Calculated properties

With PBEsol ΔSCF on HSE06 geometries, we obtain for a Si atom (bonded to 4 Si at 2.35 to 2.39 Å; 2.3 Å from the defect's centre; 3.3 Å into the Si from the interface) at a Si vacancy (charge -1; spin moment 1 μB; 4.8 Å into the Si from the interface) in a stack of model 3 of the SiO₂/Si(001) interface (remark: atoms' shifts narrowly missed their lab check; one small model of the interface; atoms move off their sites; the frozen core made Si's shifts 12% too large in test molecules) an initial-state (IS) core-level shift ΔE_IS of Si 2p, with the mean binding energy inside the defect-free silicon taken as zero of -0.35 eV and a ΔBE(Si 2p), final-state term, w.r.t. mean line inside defect-free Si of -0.01 eV.

Calculations on a Si atom (bonded to 4 C at 1.78 to 1.90 Å; bonded to the added C; 5.1 Å into the 4H-SiC from the interface) at interstitial C (charge 0; spin moment 2 μB; 6.4 Å into the 4H-SiC from the interface) in a stack of SiO₂ on (112̄0) 4H-SiC with PBEsol ΔSCF on HSE06 geometries (remark: atoms' shifts narrowly missed their lab check; one small model of the interface; the frozen core made Si's shifts 12% too large in test molecules) yield a Si 2p ΔBE (initial-state part, ref. mean BE inside 4H-SiC without the defect) of -0.29 eV and a final-state contribution to the Si 2p core-level shift relative to the mean line inside defect-free 4H-SiC of -0.04 eV.